Calculated properties

At the r2SCAN+rVV10 level, Sb4SnTe7 [#11] shows a calculated smallest direct band-gap energy E_g,dir of 0.44 eV and a calculated band-gap energy (incl. SOC) of 0.20 eV. According to DFT-r2SCAN, CaO6Ru2 [#62] has a pressure coefficient of the band gap dE_g/dP of -2.1 meV/GPa, a calculated volume deformation potential of the band gap a_V of 0.31 eV, a calculated logarithmic volume derivative of the minimum direct bandgap of 0.31 eV, a log-log slope of magnetic moment versus volume of 0.29 and an incompressibility K of 151 GPa. According to DFT-r2SCAN, Ni6ZnSn [P-6m2] has a bulk modulus K of 184 GPa. At the DFT-r2SCAN level, AgAlZn3 [#8] shows a ΔH_f of 0.0 eV atom⁻¹. At the r2SCAN+rVV10 level, C14H15N3 [Cc] shows an electron effective mass for density of states calculations of 8.1 m_e, an effective density of states at the conduction band edge at 300 K of 5.8e+20 per cm³, an energy separation to the next conduction band of 0.00 eV, a hole effective mass of 16 m_e, a density of states effective mass of holes of 9.6 m_e and a N_v at 300 K of 7.5e+20 per cm³. At the DFT-r2SCAN level, rock-salt SeY shows an unscreened Drude plasma frequency ħω_p of 6.46 eV, a lowest plasmon excitation energy of 2.79 eV, a spectral width of the transmission window above the plasmon of 0.00 eV, a plasmonic quality factor −ε_1/ε_2 at 633 nm of 2.8, a solar-weighted absorptance of an optically thick sample of 28 % and a daylight transmittance of a 10 nm film of 79 %. According to r2SCAN+rVV10, Ba3CeS6V [#167] has a net magnetization of 0.12 T. At the r2SCAN+rVV10 level, Ba3Sb2 [#122] shows an energy separation between the two highest valence bands of 0.00 eV.